First-principles data

With r2SCAN, we obtain for a thortveitite-type Cu₂P₂O₇(110) slab (t_film = 10.4 Å) (remark: doubtful: it includes the strain energy of another functional's geometry) a surface energy per unit area of 0.54 J m⁻². Calculations on a NiCu₃(010) slab (C2/m) (t_film = 7.5 Å) with MACE-MPA-0 (machine-learned potential) yield a surface energy per unit area of 1.73 J m⁻². With r2SCAN, we obtain for a PdNiSi₂(001) slab (P2₁/m) (t_film = 5.9 Å) a surface energy per unit area of 1.79 J m⁻². Calculations on a MnWO₄(001) slab (P2/c) (t_film = 5.0 Å) with PBEsol yield a surface energy per unit area of 0.86 J m⁻².